With SCAN, we obtain for CuGeSi$_{3}$ (No. 164) a formation energy of 0.02 eV per atom.
With r²SCAN, we obtain for Y16Cu2P8S7 (P-3m1) a formation energy of -1.94 eV per atom.
With G0W0 from r2SCAN (with r2SCAN's spin-orbit coupling added), we obtain for Ga(SeO$_{4}$)F (No. 15) a calculated least direct gap by G0W0 with spin-orbit coupling of 6.47 eV and a calculated excess of the least direct gap over the band gap by G0W0 with spin-orbit coupling of 0.00 eV.
Calculations on BST50 (No. 123) with HSE yield a volume of 12.2 Å³ per atom.